HSE06@PBE run on MgPbO2 [No. 99] finished: calculated smallest valence-to-conduction band gap at the same k-point = 3.229 eV
DFT (LDA) run on L12 Pt3Sn [Pm-3m], at 8 GPa finished: average DOS within approximately ±0.2 eV of the Fermi level = 0.282 states/eV per atom, avg. Fermi velocity v_F = 3.307 10⁵ m/s
PBE+D3(BJ) run on CdZnS2 [P3m1] finished: mean atomic volume = 22 Å³/atom
DFT-PBEsol run on matlockite-type SrFCl, +1.2% biaxial strain in the (001) plane finished: conduction-band effective mass = 0.55 m₀
DFT-r2SCAN run on K5AgSe3 [No. 189] (remark: doubtful) finished: direction-averaged hole mass m_h (harmonic mean) = 4.374 m₀
WC run on TaMoS4, ultrathin sheet finished: workfunction = 6.1 eV
PET-OMAD-S (machine-learned potential) run on ScNbGa4 [No. 22] finished: mean atomic volume = 17 Å³/atom
DFT-PBEsol run on Zr2CN [No. 166], -2.25% uniaxial strain along [11-20] finished: lattice parameter along the a axis = 3.257 Å, c lattice constant = 16.09 Å, crystallographic density D_x = 7.126 g cm⁻³, mean NN distance = 2.288 Å, shortest center-to-vertex distance in the Zr coordination polyhedron = 2.286 Å, first-shell Zr bond distance (max.) = 2.325 Å